Simulation summary

PBE0 run on α-Al2O3 (R-3c), Cl on O's site next to interstitial H finished: Eb for (Cl_O–Hᵢ)²⁺ formed from Cl_O¹⁺ + Hᵢ¹⁺ (> 0 is attractive) = 0.28 eV, Eb for (Cl_O–Hᵢ)⁰ formed from Cl_O¹⁺ + Hᵢ¹⁻ (> 0 is attractive) = 0.85 eV
PBE0 run on monoclinic HfO₂, pair made of an aluminum dopant on a hafnium site and a sulfur dopant on an oxygen site (remark: the host may rearrange around Al_Hf–S_O(+5); Al_Hf–S_O(+5) may not be converged; the host may rearrange around S_O(+6); S_O(+6) may not be converged; a level of Al_Hf–S_O may be missing) finished: Eb for (Al_Hf–S_O)⁵⁺ formed from Al_Hf¹⁻ + S_O⁶⁺ (> 0 is attractive) = 3.79 eV
DFT-HSE06 run on quartz (SiO₂) (No. 154), pair made of a magnesium dopant on a silicon site and fluorine at an interstitial site (remark: Mg_Si–F_i(+2) can rearrange into a lower defect; the host may rearrange around Mg_Si–F_i(+2); Mg_Si–F_i can rearrange into a lower defect; the host may rearrange around Mg_Si(+1); a lower state of Mg_Si(+1) may be missing; F_i(+1) can rearrange into a lower defect; F_i can rearrange into a lower defect) finished: Eb for (Mg_Si–Fᵢ)²⁺ formed from Mg_Si¹⁺ + Fᵢ¹⁺ (> 0 is attractive) = 1.22 eV
DFT-r2SCAN run on monoclinic Ga₂O₃, pair made of a sulfur dopant on an oxygen site and a titanium dopant on a gallium site (remark: S_O–Ti_Ga(+5) may not be converged; S_O(+4) may not be converged; the host may rearrange around S_O(+4)) finished: Eb for (S_O–Ti_Ga)⁵⁺ formed from S_O⁴⁺ + Ti_Ga¹⁺ (> 0 is attractive) = -1.17 eV
DFT-HSE06 run on diamond cubic Si (Fd-3m), Au on Si's site next to interstitial vanadium (V, which isn't a vacancy) finished: Eb for p-type limit, EF = Ev (> 0 is attractive) = 0.78 eV, Eb for EF = Ev + Eg/2 (> 0 is attractive) = 1.58 eV, Eb for n-type limit, EF = Ec (> 0 is attractive) = 1.95 eV, Eb for neutral pair from neutral constituents (> 0 is attractive) = 1.98 eV
DFT-HSE06 run on baddeleyite (ZrO₂), pair made of a gallium dopant on a zirconium site and a hafnium dopant on a zirconium site (remark: the host may rearrange around Ga_Zr–Hf_Zr(+2); the host may rearrange around Ga_Zr(+2)) finished: Eb for (Ga_Zr–Hf_Zr)²⁺ formed from Ga_Zr²⁺ + Hf_Zr⁰ (> 0 is attractive) = -0.01 eV
PBE0 run on ordered Hf₀.₅Zr₀.₅O₂ (No. 7), pair made of a scandium dopant on a hafnium site and a strontium dopant on a hafnium site, alloy in an ordered configuration (remark: the host may rearrange around Sc_Hf–Sr_Hf(+1); the host may rearrange around Sr_Hf(+1)) finished: Eb for (Sc_Hf–Sr_Hf)¹⁺ formed from Sc_Hf⁰ + Sr_Hf¹⁺ (> 0 is attractive) = 0.68 eV
DFT-r2SCAN run on wurtzite GaN (P63mc), Sc on Ga's site next to a vacancy of N finished: Eb for (Sc_Ga–V_N)³⁺ formed from Sc_Ga⁰ + V_N³⁺ (> 0 is attractive) = -0.10 eV, Eb for (Sc_Ga–V_N)²⁺ formed from Sc_Ga⁰ + V_N²⁺ (> 0 is attractive) = 0.14 eV, Eb for (Sc_Ga–V_N)¹⁺ formed from Sc_Ga⁰ + V_N¹⁺ (> 0 is attractive) = 0.14 eV, Eb for (Sc_Ga–V_N)⁰ formed from Sc_Ga⁰ + V_N⁰ (> 0 is attractive) = 0.52 eV, Eb for (Sc_Ga–V_N)¹⁻ formed from Sc_Ga⁰ + V_N¹⁻ (> 0 is attractive) = 0.63 eV